DFT results

Within hybrid DFT (HSE06), KNa2Bi (Fm-3m) is found to have a theoretical VBM–CBM gap of 0.46 eV.